DFT results

We ran HSE06 on the V-Pt-Zn compound VPt₃Zn₂ (P4/mmm) and found that its volume per atom is 14.1 Å3/atom.